DFT results

crystal	symmetry	theory	electron drift mobility in the photodiode [cm2/V·s]	photodiode hole mobility μ$_h$ [cm2/V·s]
strontium aluminate (SrAl$_2$O$_4$)	C2, no. 5	AMSET (on r2SCAN's bands)	18.5	0.2